Calculated properties

At the rev-vdW-DF2 level, CHNH adsorbed on W(110) shows a nearest surface W distance from adsorbate C of 2.15 Å, a nearest surface W distance from adsorbate N of 2.16 Å, a C-H bond length of the adsorbed species of 1.10 Å, a C-N bond length of the adsorbed species of 1.43 Å and a N-H bond length of the adsorbed species of 1.03 Å.